According to r²SCAN, CaO6P2Rb2 (R-3m) has a Rb RMS displacement per axis at 0 K of 0.050 Å, a Ca RMS displacement per axis at 0 K of 0.046 Å, a P RMS displacement per axis at 0 K of 0.042 Å and an O RMS displacement per axis at 0 K of 0.065 Å.

According to HSE06 with spin–orbit coupling, holes in Li3(TeO3)(OH) (P21/m) has a Seebeck coefficient S at T = 900 K and doping concentration 1e+18 cm⁻³ of 776 μV/K, a Seebeck coefficient S at T = 900 K and doping concentration 1e+19 cm⁻³ of 578 μV/K, a Seebeck coefficient S at T = 900 K and doping concentration 1e+20 cm⁻³ of 380 μV/K and a Seebeck coefficient S at T = 900 K and doping concentration 1e+21 cm⁻³ of 188 μV/K.

At the r²SCAN level, NaSr3Be3(BO3)3F4 (R3m) (at 300 K) shows a lattice thermal conductivity along the a axis of 1.6 W/(m K), a lattice thermal conductivity κl in the b direction of 1.6 W/(m K) and a lattice thermal conductivity along [001] of 1.5 W/(m K).

According to r²SCAN, AsBaO6Sb (P312) (for T = 300 K) has a lattice thermal conductivity along the a axis of 9.9 W/(m K), a lattice thermal conductivity κl in the b direction of 9.9 W/(m K) and a lattice thermal conductivity along [001] of 4.5 W/(m K).

According to r²SCAN, CaO6TeTi (P312) has a Ca RMS displacement per axis at 298 K of 0.087 Å, a Ti RMS displacement per axis at 298 K of 0.080 Å, a Te RMS displacement per axis at 298 K of 0.066 Å and an O RMS displacement per axis at 298 K of 0.085 Å.

According to r²SCAN, CrKSe2 (R-3m) (for T = 600 K) has a κL of 3.1 W/(m K), a phonon thermal conductivity of the isotopically pure crystal of 3.1 W/(m K), a κ_lat (grain size 100 nm) of 2.7 W/(m K), a phononic thermal diffusivity of 1.8 mm²/s, a CV per unit volume of 1.74 MJ/(m³ K) and an anharmonic phonon line width in % of frequency (heat-capacity-weighted average) of 2.4.

At the r²SCAN level, RuSeS (P213) shows a Ru phonon band center of 212 cm^-1, a Se phonon band center of 215 cm^-1 and a S phonon band center of 331 cm^-1.

At the r²SCAN level, Nb2RhZr2 (I4/mmm) shows a λe-ph of 0.70, a percentage of the electron-phonon coupling constant λ from the three lowest branches of 24 %, a superconducting critical temperature Tc of 4.5 K, an anisotropic superconducting transition temperature of 5.1 K, a superconducting transition temperature from the McMillan formula of 4.8 K and an Allen–Dynes Tc of 5.0 K.

At the r2SCAN with spin–orbit coupling level, n-type conduction in NdO7RbTa2 (P4/mmm) shows a Seebeck coefficient S at T = 600 K and doping concentration 1e+18 cm⁻³ of -544 μV/K, a Seebeck coefficient S at T = 600 K and doping concentration 1e+19 cm⁻³ of -346 μV/K, a Seebeck coefficient S at T = 600 K and doping concentration 1e+20 cm⁻³ of -158 μV/K and a Seebeck coefficient S at T = 600 K and doping concentration 1e+21 cm⁻³ of -41 μV/K.

At the r2SCAN+U and HSE06 level, MgO5SiV (P1) shows a static εr of 13.7.

At the r²SCAN level, AgCaS3Sc (P21/m) shows an ion-clamped dielectric constant of 6.83, an ionic part of the relative permittivity of 15.0, an index of refraction (n) of 2.61, a linear birefringence of 0.155, a reflectivity below the band gap of 0.199 and an electronic polarizability volume of 19.4 Å³ per formula unit.

According to HSE06 with spin–orbit coupling, p-type conduction in Ruddlesden-Popper Ba4S10Zr3 (I4/mmm) has a maximum S²σ/τ at room temperature of 15 ×10¹⁰ W/(m K² s), a maximum S²σ/τ at 600 K of 28 ×10¹⁰ W/(m K² s) and a maximum S²σ/τ at 900 K of 41 ×10¹⁰ W/(m K² s).

At the r2SCAN with spin–orbit coupling level, electrons in GeP2S6 (R3) (remark: The undoped crystal's own electrons and holes change the coefficient by 10 μV/K or more up to 10¹⁸ per cm³ at 900 K, and the second set's often at heavier doping and lower temperature too. Those values hang on the gap, and on giving electrons and holes the same relaxation time. r2SCAN usually makes a gap too narrow. HSE06 gives these bands a gap of 1.79 eV) shows a maximum S²σ/τ at room temperature of 16 ×10¹⁰ W/(m K² s), a maximum S²σ/τ at 600 K of 28 ×10¹⁰ W/(m K² s) and a maximum S²σ/τ at 900 K of 31 ×10¹⁰ W/(m K² s).

According to HSE06 with spin–orbit coupling, AlMgY (P-62m) has an intrinsic a-axis thermopower at room temperature of -3 μV/K, an intrinsic a-axis thermopower at 600 K of -8 μV/K, an intrinsic a-axis thermopower at 900 K of -14 μV/K, an intrinsic Seebeck coefficient along the c axis at room temperature of -16 μV/K, an intrinsic Seebeck coefficient along the c axis at 600 K of -26 μV/K and an intrinsic Seebeck coefficient along the c axis at 900 K of -28 μV/K.

According to r²SCAN, SrDy2O4 (Pnma) has a wavenumber of the most intense infrared band of 254 cm^-1, an intensity of the strongest IR band of 1806 km/mol, a total infrared absorption intensity of 5436 km/mol and a wavenumber of the highest-lying longitudinal polar phonon of 625 cm^-1.

According to HSE06 with spin–orbit coupling, holes in Sr6ZrO8 (Fm-3m) has a maximum S²σ/τ at room temperature of 36 ×10¹⁰ W/(m K² s), a maximum S²σ/τ at 600 K of 46 ×10¹⁰ W/(m K² s) and a maximum S²σ/τ at 900 K of 49 ×10¹⁰ W/(m K² s).